Calculated properties

c-boron nitride, defect pair of C substituting for B and C substituting for B, charge -1, spin 1/2, about C1 symmetry, nucleus: B with 4 N at 1.55 to 1.61 Å, 2.65 Å from the atom with the most spin by HSE (remark: this charge is never the stable one; in a test radical the isotropic part was over 25% off the all-electron value) → isotropic hyperfine parameter a for ¹¹B 17.9 MHz, axial part b of the boron-11 hyperfine tensor (where A∥ = a + 2b) 1.94 MHz